Formula & Space group & System & Method & Remark & Result \\
\hline
SrCa3O4 & Pm-3m & N on O's site, site 1b at 0.5 0.5 0.5, in the growth that favours it most & r2SCAN with HSE06 band edges & - & formation energy with the Fermi level at midgap 0.69 eV \\
hexagonal ZrCo6Ge6 & P6/mmm & V_Zr^{0} center, Zr-rich & r²SCAN & - & unrelaxed E_form 2.25 eV; ΔM_net 0.0 μB \\
tetragonal CdZnSe2 & I-42d & Eu_Cd center & r2SCAN+rVV10 with HSE06 band edges & - & unpaired electron count at charge +1 6; unpaired electron count at charge 0 7 \\
monoclinic BiRuSe & P21/c & I_Se center & r2SCAN with HSE06 band edges & further charges may be stable & trap level Et − Ev (+1/0) 0.94 eV; trap depth Ec − Et (+1/0) 0.01 eV \\
orthorhombic P2S3 & Pmn21 & - & r2SCAN+rVV10 & - & area-normalized exfoliation energy 12.2 meV/Å^2; per-atom exfoliation energy 58 meV per atom; exfoliation energy from a more stable stacking 12.8 meV/Å^2; single-layer ionization energy (IE) 6.31 eV \\
SiTe3 & Pnma & (010) surface, ending in Te over SiTe & r2SCAN+rVV10 & - & γ_surf 0.31 J/m² \\
triclinic KNaFeSi4O10(010) slab & P-1 & top layer O (out of 3 O), then Si, 2 O (out of 3 O) and KO2, from the bulk band edges & r2SCAN+U & - & ionization potential 4.60 eV \\
BaCo2(AsO4)2 & R-3 & neutral Ba vacancy, Ba-rich & r2SCAN+U & - & ΔM_net 2 μB \\